First-principles data

α-cristobalite SiO2(101) with 4.9 single Si-OH groups per nm², reaction O-Co(EtCp)* + H2O → O-Co(OH)* + EtCpH (co-reactant's ligand exchange; following O-H* + Co(EtCp)2 → O-Co(EtCp)* + EtCpH; the grafted Co is bonded to one O and one OH of the surface), 1.63 nm² cell | transition-state theory on RPBE//r²SCAN+rVV10 (remark: r2SCAN+rVV10 missed its lab check on barriers; a spin crossing wasn't calculated; its electronic state is in doubt) | log10 of the rate constant of crossing the barrier in s⁻¹ (from the adsorbed state, 100 °C): -0.4 | log10 of the rate constant of crossing the barrier in s⁻¹ (from the adsorbed state, 200 °C): 2.5 | log10 of the rate constant of crossing the barrier in s⁻¹ (from the adsorbed state, 300 °C): 4.4 | log10 of the rate constant of crossing the barrier in s⁻¹ (from the adsorbed state, 400 °C): 5.8
clean (110) surface of GaP, reaction As (adatom) + P (top layer) → As (top layer) + P (adatom) (an adatom's exchange into the top layer), 1.25 nm² cell | transition-state theory on rev-vdW-DF2//r²SCAN+rVV10 (remark: not checked against measurements) | log10 of the rate constant of crossing the barrier in s⁻¹ (400 °C): 6.2 | log10 of the rate constant of crossing the barrier in s⁻¹ (550 °C): 7.4 | log10 of the rate constant of crossing the barrier in s⁻¹ (700 °C): 8.2
clean AlAs(110), reaction GaCl3(g) → GaCl2* + Cl* (dissociative adsorption; GaCl2 goes to the As atom and Cl to the Al atom) at two bonded surface atoms (bare Al and bare As), 1.36 nm² cell | transition-state theory on rev-vdW-DF2//r²SCAN+rVV10 (remark: r2SCAN+rVV10 missed its lab check on barriers; the saddle may be that of another motion) | log10 of the rate constant of crossing the barrier in s⁻¹ (from the adsorbed state, 400 °C): 8.1 | log10 of the rate constant of crossing the barrier in s⁻¹ (from the adsorbed state, 550 °C): 9.0 | log10 of the rate constant of crossing the barrier in s⁻¹ (from the adsorbed state, 700 °C): 9.6
hydroxyl-covered α-Al2O3(0001) surface bearing 15.3 bridging OH groups nm⁻², reaction Fe(CO)5 → Fe(CO)4* + CO (neutral ligand's displacement), 1.37 nm² cell | transition-state theory on r²SCAN+rVV10 (remark: not checked against measurements) | log10 of the rate constant of crossing the barrier in s⁻¹ (from the adsorbed state, 300 °C): -2.2 | log10 of the rate constant of crossing the barrier in s⁻¹ (from the adsorbed state, 400 °C): 0.1
β-Si3N4(0001) surface with 6.0 NH2/nm² and 6.0 NH/nm², reaction N-H* + HfI4 → N-HfI3* + HI (first ligand exchange), 1.50 nm² cell | transition-state theory on ωB97M-V//r²SCAN+rVV10 (remark: r2SCAN+rVV10 missed its lab check on barriers; a lower path may exist; the products lie above the transition state) | log10 of the rate constant of crossing the barrier in s⁻¹ (from the adsorbed state, 100 °C): 5.0 | log10 of the rate constant of crossing the barrier in s⁻¹ (from the adsorbed state, 200 °C): 6.5 | log10 of the rate constant of crossing the barrier in s⁻¹ (from the adsorbed state, 300 °C): 7.5 | log10 of the rate constant of crossing the barrier in s⁻¹ (from the adsorbed state, 400 °C): 8.2
hydroxylated rutile SnO2(110) with 4.7 terminal OH and 4.7 bridging OH per nm², reaction O-H* + O-ZnEt* → (O)2Zn* + C2H6 (later ligand exchange; following O-H* + ZnEt2 → O-ZnEt* + C2H6; the grafted Zn is bonded to one O and one OH of the surface), 1.29 nm² cell | transition-state theory on rev-vdW-DF2//r²SCAN+rVV10 (remark: r2SCAN+rVV10 missed its lab check on barriers; sensitive to the slab's thickness) | log10 of the rate constant of crossing the barrier in s⁻¹ (100 °C): 1.9 | log10 of the rate constant of crossing the barrier in s⁻¹ (200 °C): 4.1 | log10 of the rate constant of crossing the barrier in s⁻¹ (300 °C): 5.5 | log10 of the rate constant of crossing the barrier in s⁻¹ (400 °C): 6.6
fluorine-passivated Si(100)-2×1 surface with one fluorine atom on each dimer atom, etch step (*O)(*Si)(*SiF)SiF + HF(g) → (*O)(*Si)SiF2 + *SiHF (HF breaking the Si-Si dimer bond; O inserted in one of its back bonds), 1.18 nm² cell | transition-state theory on r²SCAN+rVV10 (remark: this method missed its lab check on barriers) | log10 of the rate constant of crossing the barrier in s⁻¹ (from the adsorbed state, 25 °C): -13.9 | log10 of the rate constant of crossing the barrier in s⁻¹ (from the adsorbed state, 250 °C): -2.7 | log10 of the rate constant of crossing the barrier in s⁻¹ (from the adsorbed state, 600 °C): 3.2
θ-TaN(0001) with 1 ML NH on the bulk-continuation N sites, reaction N-H* + Ta(NtBu)(NEtMe)3 → N-Ta(NtBu)(NEtMe)2* + HNEtMe (first ligand exchange), 0.89 nm² cell | transition-state theory on rev-vdW-DF2//r²SCAN+rVV10 (remark: r2SCAN+rVV10 missed its lab check on barriers; a higher saddle may lie on the way; crowded by its periodic images; its electronic state is in doubt) | log10 of the rate constant of crossing the barrier in s⁻¹ (from the adsorbed state, 100 °C): -2.8 | log10 of the rate constant of crossing the barrier in s⁻¹ (from the adsorbed state, 200 °C): 0.6 | log10 of the rate constant of crossing the barrier in s⁻¹ (from the adsorbed state, 300 °C): 2.8 | log10 of the rate constant of crossing the barrier in s⁻¹ (from the adsorbed state, 400 °C): 4.3
otherwise clean InSb(110), reaction H* + H* → H2(g) (recombinative desorption) at two top atoms that face each other across a trough (In-H and Sb-H), 1.80 nm² cell | transition-state theory on r²SCAN+rVV10 (remark: this method missed its lab check on barriers) | log10 of the rate constant of crossing the barrier in s⁻¹ (300 °C): 8.1 | log10 of the rate constant of crossing the barrier in s⁻¹ (400 °C): 8.8 | log10 of the rate constant of crossing the barrier in s⁻¹ (500 °C): 9.3
clean (110) surface of Ta, reaction CoCp(CO)2 → Co(C5H5)(CO)* + CO* (dissociative adsorption), 1.23 nm² cell | transition-state theory on RPBE//r²SCAN+rVV10 (remark: r2SCAN+rVV10 missed its lab check on barriers; a structure isn't fully relaxed) | log10 of the rate constant of crossing the barrier in s⁻¹ (from the adsorbed state, 100 °C): 9.1 | log10 of the rate constant of crossing the barrier in s⁻¹ (from the adsorbed state, 200 °C): 10.0 | log10 of the rate constant of crossing the barrier in s⁻¹ (from the adsorbed state, 300 °C): 10.5 | log10 of the rate constant of crossing the barrier in s⁻¹ (from the adsorbed state, 400 °C): 10.9
Si0.5Ge0.5(100)-(2×1), with one H on each dimer atom, etch step (*Ge)(*Si)(*SiH)GeF + HF(g) + H2O(g) → (*Ge)(*SiH)GeF2 + *SiH + H2O(g) (HF breaking the Ge-Si back bond, with H2O as the proton's relay), at the Ge that starts bonded to F at 1.77, Si at 2.40, Si at 2.47 and Ge at 2.44 Å, whose 2.40 Å bond breaks, 1.22 nm² cell | transition-state theory on HSE06-D3(BJ)//r²SCAN+rVV10 with a ωB97M-V cluster correction (remark: r2SCAN+rVV10 missed its lab check on barriers; one random arrangement of the alloy) | log10 of the rate constant of crossing the barrier in s⁻¹ (from the adsorbed state, 25 °C): -20.8 | log10 of the rate constant of crossing the barrier in s⁻¹ (from the adsorbed state, 250 °C): -7.0 | log10 of the rate constant of crossing the barrier in s⁻¹ (from the adsorbed state, 600 °C): 0.3
(111)-oriented germanium in which every top surface atom carries one H atom, etch step (*Ge)GeF3 → *GeF + GeF2(g) (GeF2 leaving), 1.25 nm² cell | transition-state theory on rev-vdW-DF2//r²SCAN+rVV10 (remark: r2SCAN+rVV10 missed its lab check on barriers) | log10 of the rate constant of crossing the barrier in s⁻¹ (25 °C): -1.7 | log10 of the rate constant of crossing the barrier in s⁻¹ (250 °C): 4.6 | log10 of the rate constant of crossing the barrier in s⁻¹ (600 °C): 8.0
clean RuO2(110) slab, etch step *OH + *OH → *O + H2O(g) (H2O forming from OH and a neighbouring OH; once the site has reacted with 2 HBr), 1.18 nm² cell | transition-state theory on r²SCAN+rVV10 (remark: not checked against measurements; r2SCAN+rVV10's magnetism here may be an artefact; the initial surface may have a lower form; the products lie above the transition state) | log10 of the rate constant of crossing the barrier in s⁻¹ (25 °C): -23.0 | log10 of the rate constant of crossing the barrier in s⁻¹ (250 °C): -7.1 | log10 of the rate constant of crossing the barrier in s⁻¹ (600 °C): 1.3
pristine AlN(10-10), reaction B(C2H5)3(g) → B(C2H5)2* + C2H5* (dissociative adsorption; B(C2H5)2 goes to the N atom and C2H5 to the Al atom) at two top atoms that face each other across a trough (bare Al and bare N), 1.23 nm² cell | transition-state theory on r²SCAN+rVV10 (remark: this method missed its lab check on barriers) | log10 of the rate constant of crossing the barrier in s⁻¹ (from the adsorbed state, 1100 °C): 12.3 | log10 of the rate constant of crossing the barrier in s⁻¹ (from the adsorbed state, 1350 °C): 12.4 | log10 of the rate constant of crossing the barrier in s⁻¹ (from the adsorbed state, 1600 °C): 12.6
bare bixbyite-type Y2O3(111), ligand transfer O* + SO2Cl2 → O-SO2Cl* + Cl*, which hands Cl to a top Y atom (originally bonded to 5 O), 1.94 nm² cell | transition-state theory on HSE06-D3(BJ)//r²SCAN+rVV10 (remark: not checked against measurements; a barrierless path may exist; a higher saddle may lie on the way; the saddle covers only a later part of the step) | log10 of the rate constant of crossing the barrier in s⁻¹ (from the adsorbed state, 150 °C): 8.9 | log10 of the rate constant of crossing the barrier in s⁻¹ (from the adsorbed state, 250 °C): 9.6 | log10 of the rate constant of crossing the barrier in s⁻¹ (from the adsorbed state, 350 °C): 10.2
hydroxylated monoclinic HfO2(001), with 7.6 bridging OH per nm², reaction O-H* + O-SiH3* → (O)2SiH2* + H2 (later ligand exchange; following O-H* + SiH3(NiPr2) → O-SiH3* + HNiPr2; the grafted Si is bonded to one O of the surface), 1.06 nm² cell | transition-state theory on r²SCAN+rVV10 (remark: this method missed its lab check on barriers; may be largely strain) | log10 of the rate constant of crossing the barrier in s⁻¹ (100 °C): 2.0 | log10 of the rate constant of crossing the barrier in s⁻¹ (200 °C): 4.0 | log10 of the rate constant of crossing the barrier in s⁻¹ (300 °C): 5.4 | log10 of the rate constant of crossing the barrier in s⁻¹ (400 °C): 6.3